DFT results

Compound & Space group & Case & Theory & Remark & Result \\
\hline
Pb$_5$SnSe$_3$S$_3$ & P4/mmm & - & SOGGA & - & C$_{44}$ 16.35 GPa; ν$_H$ 0.279; v$_L$ (polycrystal) 3.566 km s⁻¹; transverse wave speed c$_T$ in a polycrystalline solid 1.976 km s⁻¹; Debye temperature Θ$_D$ from the average sound velocity 220.4 K \\
USi3 & Pm-3m & - & PBEsol & - & C$_{44}$ 128.9 GPa; ν$_H$ 0.196; v$_L$ (polycrystal) 5.899 km s⁻¹; transverse wave speed c$_T$ in a polycrystalline solid 3.627 km s⁻¹; Debye temperature Θ$_D$ from the average sound velocity 474.7 K \\
SrLi$_6$Zn$_4$ & P$\bar{6}$m2 & same cell size and shape as SrMg$_6$Zn$_4$ & MACE-MPA-0 (machine-learned potential) & - & C$_{44}$ 11.15 GPa; ν$_H$ 0.235; v$_L$ (polycrystal) 3.152 km s⁻¹; transverse wave speed c$_T$ in a polycrystalline solid 1.855 km s⁻¹; Debye temperature Θ$_D$ from the average sound velocity 219.8 K \\
Sn$_2$WMoS$_8$ & P3m1 & - & MACE-MPA-0+D3(BJ) (machine-learned potential) & - & C$_{44}$ 12.74 GPa; ν$_H$ 0.263 \\
MgSr & Pm$\bar{3}$m & - & PBEsol & - & C$_{44}$ 20.95 GPa; v$_L$ (polycrystal) 3.839 km s⁻¹; transverse wave speed c$_T$ in a polycrystalline solid 2.246 km s⁻¹; Debye temperature Θ$_D$ from the average sound velocity 226.2 K \\
AgIn$_3$P$_2$Te$_2$ & P$\bar{4}$m2 & - & PBEsol & - & C$_{44}$ 25.52 GPa; ν$_H$ 0.337; v$_L$ (polycrystal) 3.852 km s⁻¹; transverse wave speed c$_T$ in a polycrystalline solid 1.910 km s⁻¹; Debye temperature Θ$_D$ from the average sound velocity 208.2 K \\
Zr$_3$Co$_2$PdAl$_3$ & P$\bar{6}$2m & - & PET-OMat-S (machine-learned potential) & - & C$_{44}$ 88.75 GPa; ν$_H$ 0.299; v$_L$ (polycrystal) 5.789 km s⁻¹; transverse wave speed c$_T$ in a polycrystalline solid 3.099 km s⁻¹; Debye temperature Θ$_D$ from the average sound velocity 404.8 K \\
ZrMn$_2$Pd$_9$ & P4/mmm & - & PET-OMat-S (machine-learned potential) & - & C$_{44}$ 86.84 GPa; ν$_H$ 0.319; v$_L$ (polycrystal) 4.649 km s⁻¹; transverse wave speed c$_T$ in a polycrystalline solid 2.398 km s⁻¹; Debye temperature Θ$_D$ from the average sound velocity 320.5 K \\
Fe$_7$Ni & Fm$\bar{3}$m & - & PBEsol & not the ground state; doubtful & C$_{44}$ 199.3 GPa; largest atomic spin magnetic moment 1.805 Bohr magnetons; ν$_H$ 0.249; v$_L$ (polycrystal) 6.700 km s⁻¹; transverse wave speed c$_T$ in a polycrystalline solid 3.875 km s⁻¹; Debye temperature Θ$_D$ from the average sound velocity 589.2 K \\
Re3Ir & Pm-3m & - & PBEsol & - & C$_{44}$ 293.8 GPa; ν$_H$ 0.267; v$_L$ (polycrystal) 5.704 km s⁻¹; transverse wave speed c$_T$ in a polycrystalline solid 3.215 km s⁻¹; Debye temperature Θ$_D$ from the average sound velocity 437.8 K \\
Co$_4$PtCu & P$\bar{6}$ & - & EAM (force field) & - & C$_{44}$ 63.44 GPa; ν$_H$ 0.356; v$_L$ (polycrystal) 4.789 km s⁻¹; transverse wave speed c$_T$ in a polycrystalline solid 2.263 km s⁻¹; Debye temperature Θ$_D$ from the average sound velocity 335.7 K \\
Rb$_2$GeH$_5$F & I4mm & - & PET-MAD-S 1.6 (machine-learned potential) & - & C$_{44}$ 8.08 GPa; ν$_H$ 0.287; v$_L$ (polycrystal) 3.020 km s⁻¹; transverse wave speed c$_T$ in a polycrystalline solid 1.651 km s⁻¹; Debye temperature Θ$_D$ from the average sound velocity 216.4 K \\
Ga$_2$TeSe & P6$_3$mc & - & PET-MAD-S 1.6+D3(BJ) (machine-learned potential) & - & C$_{44}$ 9.47 GPa; ν$_H$ 0.243 \\
CdZn7S6Se2 & P3m1 & - & Stillinger-Weber (force field) & - & C$_{44}$ 29.91 GPa; ν$_H$ 0.324; v$_L$ (polycrystal) 5.256 km s⁻¹; transverse wave speed c$_T$ in a polycrystalline solid 2.680 km s⁻¹; Debye temperature Θ$_D$ from the average sound velocity 323.1 K \\
AlGa$_3$Te$_6$ & R$\bar{3}$ & - & MACE-MPA-0 (machine-learned potential) & - & C$_{44}$ 12.70 GPa; ν$_H$ 0.315; v$_L$ (polycrystal) 2.938 km s⁻¹; transverse wave speed c$_T$ in a polycrystalline solid 1.528 km s⁻¹; Debye temperature Θ$_D$ from the average sound velocity 169.0 K \\
PdGe$_4$ & P3$_1$21 & - & r2SCAN & - & C$_{44}$ 39.58 GPa; ν$_H$ 0.320; v$_L$ (polycrystal) 4.345 km s⁻¹; transverse wave speed c$_T$ in a polycrystalline solid 2.236 km s⁻¹; Debye temperature Θ$_D$ from the average sound velocity 283.4 K \\